Q: What does r2SCAN give for Y3IrSi3 (C2/m, No. 12)?
A: The elastic constant C46 is 1.8 GPa.

Q: What does r²SCAN+rVV10 give for C13H10BrNO2 (P-1, No. 2)?
A: The elastic constant C11 is 17.4 GPa, the elastic constant C12 is 7.7 GPa, the elastic constant C13 is 9.9 GPa, the elastic constant C22 is 30.2 GPa, the elastic constant C23 is 8.8 GPa and the elastic constant C33 is 15.2 GPa.

Q: What does r2SCAN give for Ba7Rh2Ag2 (P-1, No. 2)?
A: The elastic constant C44 is 8.7 GPa, the elastic constant C55 is 4.4 GPa, the elastic constant C66 is 5.8 GPa, the elastic constant C14 is 1.0 GPa, the elastic constant C15 is -4.9 GPa and the elastic constant C16 is 2.6 GPa.

Q: What does r²SCAN+U give for AgMoF6 (P-1, No. 2)?
A: The elastic constant C44 is 9.7 GPa, the elastic constant C55 is 9.1 GPa, the elastic constant C66 is 5.2 GPa, the elastic constant C14 is -5.0 GPa, the elastic constant C15 is -5.7 GPa and the elastic constant C16 is 1.1 GPa.

Task: estimate the r2SCAN result for Y5W2C7 (Cmmm, No. 65).
Answer: elastic constant C11 372 GPa, elastic constant C12 80.7 GPa, elastic constant C13 49.3 GPa, elastic constant C22 306 GPa, elastic constant C23 94.8 GPa and elastic constant C33 292 GPa

Task: estimate the r2SCAN result for ZrP2O7 (Pa-3).
Answer: elastic constant C11 238 GPa, elastic constant C12 86.0 GPa and elastic constant C44 39.1 GPa

Q: What does r2SCAN give for Lu2MoO6 (I-42m, No. 121)?
A: The elastic constant C11 is 182 GPa, the elastic constant C12 is 128 GPa, the elastic constant C13 is 111 GPa, the elastic constant C33 is 236 GPa, the elastic constant C44 is 40.7 GPa and the elastic constant C66 is 99.7 GPa.

Q: What does r2SCAN give for Zr6CoAl2 (P-62m, No. 189)?
A: The elastic constant C11 is 191 GPa, the elastic constant C12 is 74.2 GPa, the elastic constant C13 is 69.4 GPa, the elastic constant C33 is 183 GPa and the elastic constant C44 is 56.7 GPa.